crystal; symmetry; case; method; remark; result
CoPd; Pm-3m, No. 221; -; MEAM (force field); -; ΔE (vs. P-6m2 phase) 36.11 meV per atom
MgZnPI; -; 2D slab, in-plane uniaxial ε = +3%, ⊥ shortest lattice translation; HSE06@PBE; doubtful; VBM depth below vacuum 3.6 eV